{"compound": "MgGaScSe2Te2", "space_group": "C2", "method": "PBEsol", "frequency of the lowest Γ-point optical mode (negative values denote imaginary frequencies) [1/cm]": 45.30}